Simulation summary

Q: What does r²SCAN give for the (110) ScZrOs2 surface (Fm-3m)?
A: The workfunction is 4.28 eV.

Q: What does r²SCAN+rVV10 give for the (0001) surface of Sr3Pt2 (R-3)?
A: The workfunction is 2.56 eV.